First-principles data

## hydroxylated α-Al2O3(0001) surface with 15.3 bridging OH groups per nm², C atom (in C2H6AlO3; bonded to 3 H and Al) of the adsorbed product of the step O-AlMe2* + O3 → O-AlMe(CH2-OOOH)* (earlier: AlMe3 monomer binds at O-H and loses Me as CH4), adsorption density 0.73 nm⁻²
r2SCAN ΔSCF on r2SCAN+rVV10 geometries results
remark: its lab check passed, but had no case like this; the product may have lower forms
carbon 1s ionisation energy referred to the adsorbate-free surface's vacuum level after calibration against a single measured line: 287.44 eV

## pristine copper (111) substrate, C atom (bonded to 3 H and C; one of 2 alike) of intact adsorbed acetone, adsorption density 1.14 nm⁻²
PBEsol ΔSCF on r2SCAN+rVV10 geometries results
C 1s binding energy (referenced to the Fermi level, calibrated to one measured line): 285.12 eV

## dehydrated amorphous SiO2 with strained, exposed Si sites and 1.4 free OH/nm², C atom (bonded to H, C and N; one of 2 alike) of intact adsorbed 1,3-dimethylimidazol-2-ylidene, adsorption density 0.69 nm⁻²
PBEsol ΔSCF on r2SCAN+rVV10 geometries results
remark: its lab check passed, but had no case like this; one small patch, and a learned potential made the glass; the surface is metastable, as it has a lower form
carbon 1s ionisation energy referred to the adsorbate-free surface's vacuum level after calibration against a single measured line: 292.36 eV

## Mo(110), with half a layer of O in threefold hollows (2×1), C atom (bonded to H, C and N; one of 2 alike) of intact adsorbed 1,3-dimethylimidazol-2-ylidene, coverage 0.89 per nm²
r2SCAN ΔSCF on r2SCAN+rVV10 geometries results
remark: its lab check passed, but had no case like this
C 1s binding energy (referenced to the Fermi level, calibrated to one measured line): 285.82 eV

## gaseous tetrakis(tert-butoxo)zirconium (Zr(OtBu)4), C atom (bonded to 3 H and C; one of 12 alike), single molecule in vacuum
PBEsol ΔSCF on r2SCAN+rVV10 geometries results
remark: its lab check passed, but lacked some of these elements
C 1s CEBE (vs. vacuum, calibrated to one measured line): 290.04 eV
C 1s BE shift from C with 4 bonded H neighbors in CH4 vapor: -0.80 eV

## β-Si3N4(0001) termination carrying 6.0 NH2 + 6.0 NH per nm², C atom (in C8H10O2Ru; bonded to 2 H, C and Ru; one of 2 alike) of the adsorbed product of the step Ru(dmbd)(CO)3 → Ru(dmbd)(CO)2* + CO (dmbd = 2,3-dimethylbutadiene), adsorption density 0.67 nm⁻²
HSE06 ΔSCF on r2SCAN+rVV10 geometries results
remark: its lab check passed, but had no case like this; the product may have lower forms
carbon 1s ionisation energy referred to the adsorbate-free surface's vacuum level after calibration against a single measured line: 287.74 eV

## OH-terminated amorphous HfO2 (6.7 OH nm⁻²), C atom (bonded to 2 O and C) of intact adsorbed tBuCOOH, adsorption density 0.84 nm⁻²
r2SCAN ΔSCF on r2SCAN+rVV10 geometries results
remark: its lab check passed, but had no case like this; one small patch, and a learned potential made the glass; at best metastable, as a reacted form is lower; less sure, as electrons probably drifted into a level that the hole pulls down
carbon 1s ionisation energy referred to the adsorbate-free surface's vacuum level after calibration against a single measured line: 293.50 eV

## bixbyite (Ia-3) Y2O3 with a hydroxylated (111) face carrying bridging OH at an areal density of 3.1 nm⁻², C atom (in C6H6N; bonded to H and 2 C; C-C 1.38 to 1.40 Å; one of 2 alike) of the adsorbed product of the step OH* + aniline → NHPh* + H2O, adsorption density 0.52 nm⁻²
PBEsol ΔSCF on r2SCAN+rVV10 geometries results
remark: its lab check passed, but had no case like this; the product may have lower forms
carbon 1s ionisation energy referred to the adsorbate-free surface's vacuum level after calibration against a single measured line: 288.94 eV

## clean amorphous InGaZnO4 surface, C atom (in C2H6N; bonded to 3 H and N; one of 2 alike) of reacted ZrCp(NMe2)3 (split into C9H17N2Zr (on O and Zn) and C2H6N (on Ga)), adsorption density 0.86 nm⁻²
r2SCAN ΔSCF on r2SCAN+rVV10 geometries results
remark: its lab check passed, but had no case like this; one small patch, and a learned potential made the glass; other products may be lower
carbon 1s ionisation energy referred to the adsorbate-free surface's vacuum level after calibration against a single measured line: 291.09 eV

## distorted cubic TaN(100) without adsorbates, C atom (bonded to 3 H and O) of intact adsorbed MeOH, adsorption density 0.65 nm⁻²
PBEsol ΔSCF on r2SCAN+rVV10 geometries results
remark: its lab check passed, but had no case like this; the thin slab distorts; the surface is metastable, as it has a lower form; the slab is probably too thin, so it may be 0.4 eV off
C 1s binding energy (referenced to the Fermi level, calibrated to one measured line): 287.47 eV

## p(2×2) asymmetric-dimer reconstruction of clean Si(100), C atom (bonded to 3 H and N; one of 8 alike) of intact adsorbed Ti(NMe2)4, adsorption density 0.85 nm⁻²
HSE06 ΔSCF on r2SCAN+rVV10 geometries results
remark: its lab check passed, but had no case like this; partly dissociated, with a bond stretched by over 18%
carbon 1s ionisation energy referred to the adsorbate-free surface's vacuum level after calibration against a single measured line: 290.73 eV

## pristine cobalt (0001) substrate, C atom (in C6H5S; bonded to H and 2 C, and to Co of the surface; C-C 1.43 to 1.44 Å, C-surface Co 2.04 Å; one of 2 alike) of reacted PhSH (split into C6H5S (on Co) and H (on Co)), adsorption density 1.19 nm⁻²
PBEsol ΔSCF on r2SCAN+rVV10 geometries results
remark: its lab check passed, but had no case like this; other products may be lower
C 1s binding energy (referenced to the Fermi level, calibrated to one measured line): 284.38 eV

## clean NiAl(110), C atom (in C2H3O; bonded to 3 H and C) of reacted acetic acid (split into C2H3O (on Al and Ni) and OH (on Al and Ni)), adsorption density 1.08 nm⁻²
RPBE ΔSCF on r2SCAN+rVV10 geometries results
remark: its lab check passed, but had no case like this; other products may be lower
C 1s binding energy (referenced to the Fermi level, calibrated to one measured line): 284.86 eV

## clean TiN(100), C atom (bonded to 3 H and N; one of 10 alike) of intact adsorbed Ta(NMe2)5, adsorption density 0.86 nm⁻²
RPBE ΔSCF on r2SCAN+rVV10 geometries results
remark: its lab check passed, but had no case like this; the hole is probably overscreened in this small cell
C 1s binding energy (referenced to the Fermi level, calibrated to one measured line): 286.06 eV

## bare Al(111), C atom (in C8H10O2Ru; bonded to 3 H and C; one of 2 alike) of the adsorbed product of the step Ru(dmbd)(CO)3 → Ru(dmbd)(CO)2* + CO* (dmbd = 2,3-dimethylbutadiene), coverage 0.91 per nm²
PBEsol ΔSCF on r2SCAN+rVV10 geometries results
remark: its lab check passed, but had no case like this; the product may have lower forms
C 1s binding energy (referenced to the Fermi level, calibrated to one measured line): 285.10 eV

## pristine iridium (111) substrate, C atom (bonded to 2 C and N, and to Ir of the surface) of intact adsorbed aniline, adsorption density 0.98 nm⁻²
RPBE ΔSCF on r2SCAN+rVV10 geometries results
remark: its lab check passed, but had no case like this
C 1s binding energy (referenced to the Fermi level, calibrated to one measured line): 285.74 eV

## gaseous bis(cyclopentadienyl)magnesium (MgCp2), C atom (bonded to H, 2 C and Mg; one of 10 alike), single molecule in vacuum
r2SCAN ΔSCF on r2SCAN+rVV10 geometries results
remark: its lab check passed, but lacked some of these elements
C 1s CEBE (vs. vacuum, calibrated to one measured line): 289.97 eV
C 1s BE shift from C with 4 bonded H neighbors in CH4 vapor: -0.87 eV
initial-state term of ΔE_B(C 1s) relative to C attached to 4 H in CH4 gas: 0.53 eV
final-state contribution to the C 1s core-level shift relative to C bonded to 4 H in gas-phase CH4: -1.40 eV

## Si0.5Ge0.5(100)-(2×1), with one H on each dimer atom, C atom (in C3H7O; bonded to 3 H and C; one of 2 alike) of reacted acetone (turned into C3H7O (with H from the slab, on Si)), coverage 0.82 per nm²
PBEsol ΔSCF on r2SCAN+rVV10 geometries results
remark: one random arrangement of the alloy; other products may be lower
carbon 1s ionisation energy referred to the adsorbate-free surface's vacuum level after calibration against a single measured line: 289.36 eV

## pristine ruthenium (0001) substrate, C atom (in CH3Al; bonded to 3 H and Al) of reacted AlHMe2 (split into CH4Al (on Ru) and CH3 (on Ru)), adsorption density 0.99 nm⁻²
PBEsol ΔSCF on r2SCAN+rVV10 geometries results
remark: its lab check passed, but had no case like this; other products may be lower
C 1s binding energy (referenced to the Fermi level, calibrated to one measured line): 283.44 eV

## hydroxyl-covered monoclinic ZrO2(-111) with a bridging OH density of 4.5 × 10¹⁴ cm⁻², C atom (bonded to 3 H and Si; one of 3 alike) of intact adsorbed SiMe3Cl, adsorption density 0.75 nm⁻²
PBEsol ΔSCF on r2SCAN+rVV10 geometries results
remark: its lab check passed, but had no case like this; at best metastable, as a reacted form is lower
carbon 1s ionisation energy referred to the adsorbate-free surface's vacuum level after calibration against a single measured line: 289.84 eV

## pristine rhodium (111) substrate, C atom (in C2H5Ga; bonded to 2 H, C and Ga) of reacted GaEt3 (split into C2H5Ga (on Rh) and 2 × C2H5 (on Rh)), adsorption density 1.01 nm⁻²
r2SCAN ΔSCF on r2SCAN+rVV10 geometries results
remark: its lab check passed, but had no case like this; other products may be lower
C 1s binding energy (referenced to the Fermi level, calibrated to one measured line): 283.89 eV

## bare CoSi2(111) slab whose topmost trilayer is Si–Co–Si, C atom (bonded to 3 H and Al; one of 2 alike) of intact adsorbed AlMe2Cl, adsorption density 0.91 nm⁻²
PBEsol ΔSCF on r2SCAN+rVV10 geometries results
remark: its lab check passed, but had no case like this; at best metastable, as a reacted form is lower
C 1s binding energy (referenced to the Fermi level, calibrated to one measured line): 282.70 eV

## gaseous pyridine, C atom (bonded to H and 2 C; the higher in binding energy of 2 such), single molecule in vacuum
PBEsol ΔSCF on r2SCAN+rVV10 geometries results
C 1s CEBE (vs. vacuum, calibrated to one measured line): 291.09 eV
C 1s BE shift from C with 4 bonded H neighbors in CH4 vapor: 0.25 eV

## clean RuAl(110), C atom (bonded to 3 H and N; C-N 1.44 Å; one of 2 alike) of intact adsorbed Ti(NMe2)4, adsorption density 1.00 nm⁻²
RPBE ΔSCF on r2SCAN+rVV10 geometries results
remark: its lab check passed, but had no case like this
C 1s binding energy (referenced to the Fermi level, calibrated to one measured line): 285.41 eV

## clean C54-TiSi2(001), C atom (bonded to H, 2 C and Hf; one of 2 alike) of intact adsorbed HfCp(NMe2)3, adsorption density 0.64 nm⁻²
PBEsol ΔSCF on r2SCAN+rVV10 geometries results
remark: its lab check passed, but had no case like this; the thin slab distorts; the surface is metastable, as it has a lower form; partly dissociated, with a bond stretched by over 18%
C 1s binding energy (referenced to the Fermi level, calibrated to one measured line): 284.40 eV

## (3NH2 + NH3)/AlN(0001) with one adsorbate on each top-layer Al, C atom (in CHF2; bonded to H and 2 F, and to N of the surface) of reacted CF2 (turned into CHF2 (with H from the slab, on N)), adsorption density 1.00 nm⁻²
HSE06 ΔSCF on r2SCAN+rVV10 geometries results
remark: its lab check passed, but had no case like this; the slab has an unscreened polarization field; the slab's own field lowers the top's lines by roughly 0.55 eV against the substrate's; other products may be lower
carbon 1s ionisation energy referred to the adsorbate-free surface's vacuum level after calibration against a single measured line: 293.98 eV

## gaseous trimethylaluminium (AlMe3), C atom (bonded to 3 H and Al; one of 3 alike), single molecule in vacuum
HSE06 ΔSCF on r2SCAN+rVV10 geometries results
remark: its lab check passed, but lacked some of these elements
C 1s CEBE (vs. vacuum, calibrated to one measured line): 289.48 eV
C 1s BE shift from C with 4 bonded H neighbors in CH4 vapor: -1.36 eV

## gaseous trimethylaluminium dimer (Al2Me6), C atom (bonded to 3 H and Al; one of 4 alike), single molecule in vacuum
PBEsol ΔSCF on r2SCAN+rVV10 geometries results
remark: its lab check passed, but lacked some of these elements
C 1s CEBE (vs. vacuum, calibrated to one measured line): 289.28 eV
C 1s BE shift from C with 4 bonded H neighbors in CH4 vapor: -1.56 eV

## gaseous acetylacetone (enol) (Hacac), C atom (bonded to 3 H and C; C-C 1.50 Å), single molecule in vacuum
r2SCAN ΔSCF on r2SCAN+rVV10 geometries results
C 1s CEBE (vs. vacuum, calibrated to one measured line): 290.88 eV
C 1s BE shift from C with 4 bonded H neighbors in CH4 vapor: 0.04 eV
initial-state term of ΔE_B(C 1s) relative to C attached to 4 H in CH4 gas: 0.69 eV
final-state contribution to the C 1s core-level shift relative to C bonded to 4 H in gas-phase CH4: -0.65 eV